First-principles data

Mo2V2S7Se (Pm), -3% uniaxial deformation along [001], cell otherwise fixed | PBE+D3(BJ) | average nearest-neighbor distance 2.373 angstrom | minimum first-shell distance around V 2.336 angstrom | d_max from V to its first coordination shell 2.343 angstrom
La2CdSnO6 (P2_1/c), +1.2% [100]/[010] shear strain | GGA-PBEsol | average nearest-neighbor distance 2.146 angstrom | minimum first-shell distance around Cd 2.182 angstrom | d_max from Cd to its first coordination shell 2.401 angstrom
ZrTa2Nb3N6 (Cm), +1.5% uniaxial strain along [001], other dimensions held | GGA-PBEsol | average nearest-neighbor distance 2.187 angstrom | minimum first-shell distance around Nb 2.169 angstrom | d_max from Nb to its first coordination shell 2.251 angstrom
Sc2AlP3 (P-6m2), at the lattice parameters of Sc2AlAs3 | GGA-PBE | average nearest-neighbor distance 2.724 angstrom | ⟨dNN⟩ (P site, 6-fold coordination) 2.735 angstrom
ordered GaTe0.5Se0.5, 2D sheet, +3% uniaxial strain along the shortest lattice vector | GGA-PBE | average nearest-neighbor distance 2.540 angstrom | vertical distance between the top and bottom atoms 4.879 angstrom | minimum first-shell distance around Te 2.662 angstrom | d_max from Te to its first coordination shell 2.679 angstrom | in-plane transverse strain -0.677 %
VO2 (P4_2/mnm), at the lattice parameters of TaO2 | GGA-PBEsol | average nearest-neighbor distance 1.922 angstrom | ⟨dNN⟩ (V site, 6-fold coordination) 2.020 angstrom
1T-TaSe2, (0001) in-plane biaxial strain of +2%, no out-of-plane cell relaxation | rev-vdW-DF2 | average nearest-neighbor distance 2.618 angstrom | minimum first-shell distance around Ta 2.618 angstrom | d_max from Ta to its first coordination shell 2.618 angstrom
ordered Ga0.5Al0.5N (Pmn2_1), (001) in-plane biaxial strain of +1.6%, no out-of-plane cell relaxation | GGA-PBE | average nearest-neighbor distance 1.937 angstrom | minimum first-shell distance around Ga 1.980 angstrom | d_max from Ga to its first coordination shell 2.004 angstrom